Computed values

Within r²SCAN, a neutral native H interstitial in CsHSe (No. 2) (calculated in a cell of 36 atoms) is found to have a total magnetic moment per cell of 1 μB and a maximum spin magnetic moment on a single atom of 0.576 μB.
AuSe6Br2 (No. 2) was studied in HSE06+D3(BJ) (remark: doubtful: the average over energy may be far from the value at the Fermi level itself, and can even change the other way), where its density of states N(E) averaged over approximately EF ± 0.4 eV equals 0.280 states/eV per atom.
Y2Rh5As2 (No. 123) was studied in r²SCAN, where its unit-cell parameter a equals 4.182 Å and its lattice constant c equals 8.801 Å.
Within r²SCAN+SOC, the (100) surface of NbW4Mo (C2/m) (7.8 Å film) is found to have a work function Φ of 4.41 eV.
A neutral P vacancy in Ga2PBi (I-42d) (32-atom cell, from the pure elements) was studied in r²SCAN, where its formation enthalpy equals 3.13 eV.
An O atom occupying a P lattice site in LaNiP (No. 194) (1 of 12 replaced) was studied in HSE06, where its ΔE_sub equals 0.44 eV.
Ba substituting for Cs in CsMg2Zn2As3 (P-4m2) (1 in 4) was studied in HSE06 (remark: doubtful: it includes the strain energy of another functional's geometry), where its ΔE_sub equals -0.13 eV.
Within HSE12s, the (110) surface of TaNb10 (C2/m) (9.6 Å film) (remark: doubtful: it includes the strain energy of another functional's geometry) is found to have a specific surface energy of 2.57 J/m^2.
The (001) surface of Sc6Ru5Ag (No. 71) (13.5 Å thick) was studied in r²SCAN, where its work function Φ equals 4.05 eV.
Mo5Ir4Ni (No. 123) was studied in SevenNet-0 (machine-learned potential), where its bulk modulus equals 289 GPa.
Within r²SCAN, the (110) surface of antifluorite Mg2Ge (13.5 Å thick) is found to have an electron affinity χ of 3.33 eV.
Within PBEsol, a Cu atom occupying a Pd lattice site in Pd2Sn4Sb (No. 166) (1 of 8 replaced) is found to have a density of states N(E) averaged over approximately EF ± 0.4 eV of 0.464 states/eV per atom.